DFT results

Crystal; Space group; System; Method; Residual electrical resistivity [μΩ-cm]; Specific residual resistivity of the defects ρ0/c [μΩ cm per % of sites]
nickel monoaluminide; Pm-3m, #221; randomly distributed P_Al substitutional defects, 2.8 defects per 100 lattice sites, i.e. 6% of the Al sublattice, static lattice, directionally averaged; LDA + Kubo-Greenwood on PBEsol geometries; 7.3; 2.6
aluminium; Fm-3m, #225; randomly distributed Mg_Al substitutional defects, N_defects/N_sites = 12.0/100, static ions, directional average; r2SCAN + Kubo-Greenwood on PBEsol geometries; 4.2; 0.35